Simulation summary

## In8P7As in P3m1
DFT (PBEsol) results
remark: without LO-TO splitting
highest zone-center phonon frequency: 330 cm-1